Calculated properties

Compound; Space group; Case; Functional; Mean density of states in a window of roughly ±0.4 eV centred on EF [states/eV per atom]
Sn3Sb2As; I4/mmm; neutral Sn-on-As antisite, 30-atom cell; hybrid DFT (HSE06); 0.390